We ran HSE06 hybrid DFT on a neutral Co vacancy (site 3 of 3) in Co7Pd (P-6m2) (24-atom cell, Co-rich) (remark: doubtful: it includes the strain energy of another functional's geometry) and found that its ΔEf is 0.53 eV.
We ran HSE06 hybrid DFT on Cl1 Cs1 F2 (Pnnm) and found that its calculated maximum bandgap in the neighbourhood of the Fermi energy is 5.739 eV and its calculated HOMO-LUMO gap is 5.739 eV.
We ran DFT (PBEsol) on a (001) film of intermetallic ZrIn2 (thickness ≈ 14 Å, Al substituted for the outermost In) and found that its nearest-neighbor distance averaged over all atoms is 3.002 Å, its out-of-plane distance between the outermost atoms is 11.39 Å and its distance from a substituted site to the nearest host atom in the film is 3.100 Å.
When a sheet of tantalum molybdenum selenide (TaMoSe4) (Cm) (2-layer-thick film) is calculated with rVV10, the work function is 5.37 eV.